DFT results

| Formula | Space group | System | Functional | Remark | Result |
|---|---|---|---|---|---|
| GeBr₄ | P4̄3m, cubic | (001)-plane biaxial strain: +3% | rev-vdW-DF2 | - | elastic strain energy 1.749 meV/atom; average in-plane stress (tensile positive) 0.275 GPa |
| alpha-cristobalite GeO₂ | - | (001) plane strained biaxially by +2.4%, remaining dimensions unchanged | DFT-PBEsol | - | elastic strain energy 1.458 meV/atom; average in-plane stress (tensile positive) 0.971 GPa |
| HfF2I2 | Cmmm | +1.6% uniaxial strain along [100] | PBE+D3(BJ) | doubtful | elastic strain energy 2.997 meV/atom |
| ordered Cd₀.₅Zn₀.₅S | R3m, rhombohedral | (101̄0)-plane biaxial strain: -1.5% | DFT-PBEsol | - | elastic strain energy 3.614 meV/atom; average in-plane stress (tensile positive) -1.609 GPa |
| Sc₂GeSiO₇ | Cm, monoclinic | (001)-plane biaxial strain: +0.8% | DFT (LDA) | doubtful: it includes the strain energy of another functional's geometry | elastic strain energy 2.647 meV/atom |
| trigonal K₃NaSe₂O₈ | - | [11̄00] axis strained uniaxially by +3% | DFT-r2SCAN | - | elastic strain energy 2.199 meV/atom; uniaxial tensile stress (negative in compression) 1.455 GPa |
| TiW | Cmmm, orthorhombic | [010] axis strained uniaxially by +3% | DFT-PBE | doubtful | elastic strain energy 9.066 meV/atom |
| ordered AlAs₀.₅Sb₀.₅ | R3m, rhombohedral | (112̄0) plane strained biaxially by +2%, remaining dimensions unchanged | CHGNet 0.3.0 (machine-learned potential) | - | elastic strain energy 6.501 meV/atom; average in-plane stress (tensile positive) 1.799 GPa |